Computed values

| Crystal | Space group | Case | Functional | Remark | Surface energy [J/m^2] |
|---|---|---|---|---|---|
| In3Al2As4Sb | R3m | (11-20) surface, 8.6 Å film | PET-OMat-S (machine-learned potential) | - | 0.42 |
| Pb2SSe(11-20) surface | R-3m | 4.3 Å film | rev-vdW-DF2 | doubtful: it includes the strain energy of another functional's geometry | 0.37 |